Calculated properties

formula	case	functional	remark	result
(101) surface of α-cristobalite SiO₂ with 4.9 F/nm²	ligand transfer F* + Si(CH3)3(OCH3) → OCH3* + SiF(CH3)3, which hands OCH3 to a top Si atom (originally bonded to 3 O and 1 F), simulation cell with a 1.63 nm² cross-section parallel to the surface	r2SCAN+rVV10	this method missed its lab check on barriers; a higher saddle may lie on the way	activation barrier relative to the adsorbed state 1.13 eV; E_TS − E_separated reactants 0.67 eV; backward barrier from the adsorbed product state 1.28 eV; overall energy barrier, desorption included (largest energy rise from any state to any later state) 1.13 eV
β-Si₃N₄(0001) surface terminated with 6.0 F and 6.0 NH per nm²	ligand transfer F* + AlCl3 → Cl* + AlFCl2, which hands Cl to a top Si atom (originally bonded to 3 N and 1 F), simulation cell with a 1.50 nm² cross-section parallel to the surface	RPBE//r2SCAN+rVV10	r2SCAN+rVV10 missed its lab check on barriers; a higher saddle may lie on the way; the saddle covers only part of the step; the saddle may be that of another motion	activation barrier relative to the adsorbed state 0.82 eV; E_TS − E_separated reactants 0.75 eV; backward barrier from the adsorbed product state 0.40 eV; overall energy barrier, desorption included (largest energy rise from any state to any later state) 0.82 eV
Ge(111) with a full layer of H, one on each top Ge atom	etch step (*Ge)SiH2Cl + H(g) → *Ge• + SiH3Cl(g) (H• breaking the last Si-Ge back bond, from the Si side), simulation cell with a 1.25 nm² cross-section parallel to the surface	r2SCAN+rVV10	this method missed its lab check on barriers; no saddle was found; semilocal DFT tends to lower or remove radicals' barriers	activation energy referenced to the starting configuration of the path 0.00 eV; overall energy barrier, desorption included (largest energy rise from any state to any later state) 0.25 eV